{"compound": "cubic ordered AlSb0.75As0.25", "space_group": "P-43m, No. 215", "system": "B dopant on an As site, ordered phase of the alloy", "method": "DD-RSH-CAM", "dNN(B–Al) at q = 0 [Å]": 2.12, "displacement of B from the lattice site in charge state 0 [Å]": 0.06, "dNN(B–Al) at q = -1 [Å]": 2.11, "displacement of B from the lattice site in charge state -1 [Å]": 0.00}
{"compound": "bulk CdTe (F-43m) in which 3.12% of the tellurium sites are occupied by bromine (impurity density 4.5×10²⁰ cm⁻³)", "system": "neutral dopants in a periodic supercell, lattice constants fixed at the undoped r2SCAN+rVV10 values, without SOC", "method": "TASK on r2SCAN geometries", "remark": "not checked against measurements", "electron Fermi energy (EF − Ec) from the unperturbed host band structure at the same carrier concentration [eV]": 0.881, "g(EF) of the undoped host in the rigid-band model at equal electron concentration [per eV per cm³]": 1.6e+21}
{"compound": "third transition state in the aqueous cleavage of the Ge-Ge bond of Ge(OH)F2-GeH3 (a cluster model of germanium) by OH⁻", "system": "3 further explicit waters, etchant at 1 mol/L, associative path; at this point: H transfer", "method": "ωB97M-V/SMD//B3LYP-D4", "intrinsic atomic orbital (IAO) charge on the Ge center [e]": 1.85, "IAO charge on the leaving Ge [e]": -0.13}
{"compound": "atomic C on the Al/Ru-terminated RuAl(110) surface", "system": "1.3 C atoms/nm², most stable site", "method": "r2SCAN+rVV10 on rescaled rev-vdW-DF2 geometries", "remark": "the same calculation in rev-vdW-DF2 missed its lab check on pure metals; the slab may have a lower magnetic state", "chemisorption energy of C for μ_C = E(CH4) − 2 E(H2) (gas-phase references, negative if exothermic) [eV]": 1.32}
{"compound": "As-doped layered hexagonal Al0.67Sc0.33N, held flat, with As on 8.33% of anion sites", "system": "cell and ions relaxed to zero stress, single Al32Sc16N44As4 SQS cell", "method": "HSE06 on r2SCAN+rVV10 geometries", "remark": "not checked against measurements", "energy difference from the wurtzite phase, E − E_wurtzite [meV per formula unit]": 209.0}
{"compound": "interstitial B near the interface of HfO2/SiO2 on Si(001) (model 2)", "system": "0.0 Å into the amorphous SiO2 from interface 3, the second interface of SiO2 with HfO2, bonded to 2 O at charge +3, bonded to 2 Hf + 1 O at charge -1, Fermi level at the VBM of Si, against α-rhombohedral B", "method": "hybrid DFT (HSE06)", "remark": "one site in one model; includes a wider rearrangement of the stack; the defect moves or rebonds away from this site; not converged with the cell's size; its depth differs with its charge; not checked against measurements", "ΔEf, charge state +1 [eV]": 0.01}
{"compound": "amorphous In-Zn-O with In:Zn = 5:1", "system": "O atom (bonded to 3 In at 2.01 to 2.17 Å), melt-quench model no. 3, without defects", "method": "DFT (r2SCAN)", "remark": "such values missed their lab check; a learned potential made the glass", "¹⁷O QCC (C_Q) [MHz]": -3.64, "asymmetry parameter η of the electric field gradient tensor": 0.89}
{"compound": "acetic acid adsorbed on bare monoclinic ZrO2(001)", "system": "intact molecule, surface coverage 0.93 nm^-2", "method": "r2SCAN+rVV10", "remark": "the surface is metastable, as it has a lower form; a bond of the surface opens", "adsorption energy (negative if bound) [eV]": -2.75}